First-principles data

hexagonal ScAuIn [P-62m], (10-10) surface, 17.6 Å thick layer / r2SCAN / nearest-neighbor distance averaged over all atoms 2.828 Å / extent of the slab's atomic coordinates along the surface normal 16.62 Å / minimum interatomic distance 2.760 Å
ZrAuZn2, (110) surface slab, ≈9 Å thick, Zn → Cd substitution at the outermost Zn sites / PBEsol / DOS within ~0.2 eV of EF 0.503 states/eV per atom
ZrSn4Se10 [P-3m1], neutral Sn vacancy (site 2 of 2), 45-atom cell / TASK (remark: doubtful: the cell's symmetry or starting geometry may have kept it from a lower structure) / calculated occupied-unoccupied gap 0.000 eV
monoclinic Ag2HgGeS3Te [Cm] / PBEsol (remark: without LO-TO splitting) / ω_max(Γ) 359 1/cm
hexagonal Y3InO [P6_3/mmc] / HSE06 / elastic stiffness coefficient c33 145.9 GPa / elastic stiffness coefficient c44 43.70 GPa / Poisson's ratio (Hill) 0.229
cubic Ti6Ir7Al16 [Fm-3m], point defect Hg_{Al} (13-fold site), on 1 of 16 sublattice sites / r2SCAN / substitution energy 2.44 eV
tetragonal ScPt2Si2 [P4/nmm], point defect Ni_{Si} (4-fold site), on 1 of 16 sublattice sites / PBEsol / DOS within ~0.4 eV of EF 0.515 states/eV per atom
rhombohedral CdAl4P4Se [R3m], point defect Al_{P}⁰ (site 1 of 4), 40-atom cell, chemical potentials of the pure elements / r2SCAN+D3(BJ)-ATM (remark: doubtful) / defect formation energy 4.00 eV
trigonal SrCaZn2Si2 [P-3m1], point defect Vac_{Sr}⁰, 24-atom cell, chemical potentials of the pure elements / PBEsol / defect formation energy 3.50 eV
Cu3Au-type Pt3Sn, (111) surface, 4.6 Å thick layer / HSE06 / work function φ 5.21 eV
orthorhombic Y4IrSi7 [Cmmm], near configuration / OFR2 / DOS within ~0.4 eV of EF 0.428 states/eV per atom
trigonal Y3RuAl3Sn2 [P31m], point defect Vac_{Sn}⁰, 27-atom supercell / r2SCAN+rVV10+SOC / DOS within ~0.4 eV of EF 0.370 states/eV per atom
rhombohedral UPt [R-3m], (11-20) surface, 7.1 Å thick layer / PBEsol+SOC / net spin moment 0.67 μ_B/atom
YPdAuAg [I-4m2], (100) surface, 8.3 Å film / PBEsol / DOS within ~0.2 eV of EF 0.700 states/eV per atom
MgAu8Al2 [C2/m], (100) surface, 13.8 Å film / HSE06 / calculated E_gap 0.00 eV
MgY3Sc3Se8 [R-3m], neutral H interstitial, 30-atom cell, from the pure elements / mBEEF (remark: doubtful: it includes the strain energy of another functional's geometry) / defect formation energy 0.36 eV
monoclinic Ta4VGe3 [C2/c], point defect Va_{Ge}⁰ (next to 2 Ge and 8 Ta), 32-atom cell, chemical potentials of the pure elements / PET-MAD-S 1.6 (machine-learned potential) / defect formation energy 1.33 eV
trigonal Hf2SnS5Se [P3m1], point defect Te_{Se}, on 1 of 4 sublattice sites / rev-vdW-DF2 / calculated occupied-unoccupied gap 0.026 eV
tetragonal GaAl3P2As2 [P-4m2], point defect Al_{As}⁰, 32-atom supercell / PBEsol+D3(BJ) (remark: doubtful: the moment doesn't fit the electron count, so bands are partly filled on this k-mesh) / net spin magnetisation per cell 0.578 μB / maximum spin magnetic moment on a single atom 0.186 μB
tetragonal V3Mo2Rh [P4/mmm], (110) surface, 8.6 Å thick layer / HSE12 / DOS within ~0.2 eV of EF 0.650 states/eV per atom
tetragonal RuIrO4 [I4_1md] / HSE06 / DOS within ~0.4 eV of EF 0.318 states/eV per atom
hexagonal CaYPt4Sn2 [P-6m2], (11-20) surface, 6.8 Å thick layer / HISS (remark: doubtful) / DOS within ~0.2 eV of EF 0.358 states/eV per atom
chalcopyrite cadmium germanium diphosphide [I-42d], point defect Hf_{Cd}, on 1 of 16 sublattice sites / AM05 (remark: doubtful: the moment doesn't fit the electron count, so bands are partly filled on this k-mesh) / net spin magnetisation per cell 1.757 μB / maximum spin magnetic moment on a single atom 0.597 μB
trigonal Y3Sb2Se [P-3m1], (11-20) surface, 4.2 Å thick layer / r2SCAN+D3(BJ)-ATM / DOS within ~0.2 eV of EF 0.533 states/eV per atom
CdZnSSe [Pmn21], (110) surface, 14.0 Å film / HISS / ionization potential 6.75 eV
triclinic Ga4Al2PAs5 [P1], point defect As_{Al}⁰ (site 1 of 2), 24-atom cell, chemical potentials of the pure elements / PET-MAD-S 1.6 (machine-learned potential) / defect formation energy 2.61 eV
tetragonal TaNbPd [P4/nmm] / r2SCAN+SOC / DOS within ~0.2 eV of EF 0.735 states/eV per atom
alpha-NiMoO4 [C2/m], Ti substituting for Mo (site 1 of 2), 1 in 4 / HSE06 / calculated widest band gap in the vicinity of the Fermi level 1.905 eV / calculated occupied-unoccupied gap 1.905 eV / net spin magnetisation per cell 6 μB / maximum spin magnetic moment on a single atom 1.726 μB [experimental value: undoped NiMoO4 (C2/m): band gap = 2.2 eV]
orthorhombic RbPO2H2 [Pnma] / HSE06 / calculated widest band gap in the vicinity of the Fermi level 6.699 eV / calculated occupied-unoccupied gap 6.699 eV
La2Ni3Ga2 [P21/m], neutral Ni-on-Ga antisite, 28-atom cell / HISS / DOS within ~0.4 eV of EF 0.471 states/eV per atom
monoclinic HfTiZr2O2 [Pm] / PBEsol / DOS within ~0.4 eV of EF 0.407 states/eV per atom / arithmetic mean of the Voigt and Reuss shear moduli 94.77 GPa / Young's modulus (Voigt–Reuss–Hill average) 241.8 GPa / energy of mixing ΔE_mix (reference states: HfZrO and TiZrO, both in space group P3m1) 7.934 meV/atom / Poisson's ratio (Hill) 0.276 / aggregate compressional wave velocity VP 6.056 km/s
SnGe2SSe2 [P3m1], neutral Sn vacancy (next to 6 Se), 36-atom cell / r2SCAN / calculated widest band gap in the vicinity of the Fermi level 0.459 eV / calculated occupied-unoccupied gap 0.000 eV